Computed values

At the SCAN level, an ultrathin sheet of MoS2Te2W shows a conduction band minimum below the vacuum level of 3.9 eV.

At the LDA level, an ultrathin sheet of Mo3O12W (biaxial in-plane strain ε = +2%) (remark: doubtful) shows a conduction band minimum below the vacuum level of 7.2 eV.

At the HSE06@PBE level, an ultrathin sheet of BiLaOS2 (biaxial in-plane strain ε = -1.6%) shows a conduction band minimum below the vacuum level of 4.1 eV.

At the PBE level, an ultrathin sheet of GaInSSe (+4.8% in-plane uniaxial strain perpendicular to the shortest lattice vector, other dimensions fixed) (remark: doubtful) shows a conduction band minimum below the vacuum level of 5.0 eV.